Task: estimate the DD-RSH-CAM result for Mg(ClO₄)₂ (space group P2₁/c, monoclinic).
Answer: calculated E_gap 11.5 eV